| Formula | Symmetry | Case | Method | Remark | Result |
|---|---|---|---|---|---|
| Ca3Ir4Ge4 | I-43m | neutral missing Ca atom, 33-atom supercell, referenced to the pure elements | DFT-PBEsol | - | E_f 2.70 eV |
| Ru2BiO6 | P-31m | neutral O vacancy, 27-atom cell | DFT (LDA) | - | DOS near EF (about ±0.4 eV) 0.716 states/eV per atom |
| SrCaYAgSe4 | P2/m | - | DFT-r2SCAN | - | cell volume per atom 26.4 A^3/atom |
| Ca2Al2O5 | Ima2 | - | HISS | - | calculated largest energy gap near the Fermi level 6.248 eV; calculated ε(lowest unoccupied) − ε(highest occupied) 6.248 eV |
| Ta2Co3Al3 | P-4m2 | substitutional Pt impurity at the Co site (next to 4 Al, 4 Co and 4 Ta), substituted fraction x = 1/12 | DFT-HSE06 | doubtful: the cell isn't fully relaxed | DOS near EF (about ±0.4 eV) 0.298 states/eV per atom; spin polarization near EF -4.58 %; net magnetic moment of the simulation cell (spin only) 24.41 Bohr magnetons; maximum spin magnetic moment on a single atom 2.274 Bohr magnetons |
| PtCu4 | I4/mmm | (110) surface plane, 3.9 Å thick layer | DFT-PBEsol | - | workfunction 5.18 eV |
| Sr4CaO5 | I4/m | - | DFT-r2SCAN | - | calculated smallest valence-to-conduction band gap at the same k-point 3.947 eV |
| Ta2MoMn | P4/mmm | - | r2SCAN+SOC | - | DOS near EF (about ±0.4 eV) 0.591 states/eV per atom |
| ordered Hf0.625Zr0.375C | P3m1 | substitutional vanadium impurity at the Zr site (site 2 of 3), substituted fraction x = 1/9 | DFT-PBEsol | - | DOS near EF (about ±0.4 eV) 0.211 states/eV per atom |
| AuCuSnBi | P3m1 | (11-20) surface plane, 6.5 Å thick layer | DFT (LDA) | doubtful: it includes the strain energy of another functional's geometry | γ_surf 0.83 J/m² |
| Sr2TiSnO6 | Fm-3m | - | mBEEF | - | formation energy -2.95 eV/atom |
| TaRhCoZn | I-4m2 | - | rev-vdW-DF2 | - | DOS near EF (about ±0.2 eV) 0.368 states/eV per atom; avg. Fermi velocity vF 5.137 10⁵ m/s |